r²SCAN+rVV10 gives TiCl4 adsorbed on Pt(111), with a quarter layer of O in fcc hollows (2×2) (coverage 0.94 per nm², intact) (remark: the program warned about an electronic state; a bond of the surface opens) a shortest Ti-Pt bond length between adsorbate and surface of 3.16 angstrom, a shortest Cl-Pt bond length between adsorbate and surface of 2.39 angstrom, a shortest Ti-O bond length between adsorbate and surface of 1.71 angstrom and a largest adsorption-induced change in Ti-Cl bond length of 0.293 angstrom.